r2SCAN gives rhombohedral Ba4HfO6 (No. 167) a pressure coefficient of the highest-frequency mode of 4.8 cm-1/GPa, a Grüneisen parameter γi of the highest-wavenumber mode of 0.68, a minimum mode Grüneisen parameter for frequencies at or above 50 cm-1 of 0.6 and a bulk modulus of 83 GPa. HSE06 + spin-orbit coupling predicts that electrons in monoclinic Zn(IO3)2 (No. 4) has a maximum PF/τ at 300 K of 16 ×10¹⁰ W/(m K² s), a maximum PF/τ at 600 K of 27 ×10¹⁰ W/(m K² s) and a maximum PF/τ at 900 K of 33 ×10¹⁰ W/(m K² s). r2SCAN gives orthorhombic NaGdTiO4 (No. 57) (remark: has imaginary modes) a phonon ω_min (imaginary modes negative) of -82 cm-1, a maximum phonon frequency of 917 cm-1 and a highest zone-center longitudinal optical phonon frequency of 912 cm-1. HSE06 + spin-orbit coupling gives trigonal Li3YBi2 (No. 164) an intrinsic σ/τ along the a axis at 300 K of 23 ×10¹⁸ per Ω m s, an intrinsic σ/τ along the a axis at 600 K of 27 ×10¹⁸ per Ω m s, an intrinsic σ/τ along the a axis at 900 K of 32 ×10¹⁸ per Ω m s, a conductivity-to-relaxation-time ratio (undoped, c direction, 300 K) of 29 ×10¹⁸ per Ω m s, a conductivity-to-relaxation-time ratio (undoped, c direction, 600 K) of 30 ×10¹⁸ per Ω m s and a conductivity-to-relaxation-time ratio (undoped, c direction, 900 K) of 32 ×10¹⁸ per Ω m s. HSE06 + spin-orbit coupling gives electrons in C24H20BRb (I-42m) a Seebeck coefficient at 900 K and a carrier concentration of 1e+18 cm⁻³ of -733 uV/K, a Seebeck coefficient at 900 K and a carrier concentration of 1e+19 cm⁻³ of -534 uV/K, a Seebeck coefficient at 900 K and a carrier concentration of 1e+20 cm⁻³ of -336 uV/K and a Seebeck coefficient at 900 K and a carrier concentration of 1e+21 cm⁻³ of -140 uV/K. r2SCAN + spin-orbit coupling gives electrons in rhombohedral NaLi5Sn4 (No. 160) (remark: The undoped crystal's own electrons and holes change the coefficient by 10 μV/K or more up to 10²¹ per cm³ at 300 K, up to 10²¹ at 600 K and up to 10²¹ at 900 K, and the second set's often at heavier doping and lower temperature too. Those values hang on the overlap, and on giving electrons and holes the same relaxation time. r2SCAN can close a real gap. HSE06 gives these bands no gap) a Seebeck coefficient at 300 K and a carrier concentration of 1e+18 cm⁻³ of -11 uV/K, a Seebeck coefficient at 300 K and a carrier concentration of 1e+19 cm⁻³ of -11 uV/K, a Seebeck coefficient at 300 K and a carrier concentration of 1e+20 cm⁻³ of -11 uV/K and a Seebeck coefficient at 300 K and a carrier concentration of 1e+21 cm⁻³ of -10 uV/K. r2SCAN gives the Si 2p core level of Bi4Si3O12 (I-43d) (reference: silicon, in space group 227) a VBM-referenced binding energy (BE) of 99.38 eV, a XPS chemical shift of 0.59 eV, an initial-state contribution to the core-level shift of -1.24 eV and a relaxation contribution to the binding energy shift of 1.83 eV. HSE06 + spin-orbit coupling gives electrons in Ru3Al2Si3 (P-1) a max. power factor/τ (Seebeck magnitude ≥ 100 μV/K, T = 300 K) of 13 ×10¹⁰ W/(m K² s).